compound & case & functional & remark & log₁₀(r(NiAl(110))/r(HfO$_{2}$)), T = 150 °C & log₁₀(r(NiAl(110))/r(HfO$_{2}$)), T = 250 °C & log₁₀(r(NiAl(110))/r(HfO$_{2}$)), T = 350 °C \\
\hline
bare NiAl(110) versus amorphous HfO2 with 6.7 OH per nm² & initial uptake of tetrakis(tert-butoxo)hafnium with no inhibitor, precursor at 10 Pa & transition-state theory on optB88-vdW//r2SCAN+rVV10 (no better than guessing on published processes) & r2SCAN+rVV10 missed its lab check on sticking probabilities; first steps on ideal surfaces, not a film's selectivity; one patch of a glass that a learned potential made; this approach missed its lab check on selectivity; uptake on NiAl(110) may be too high & -0.1 & -1.6 & -3.2 \\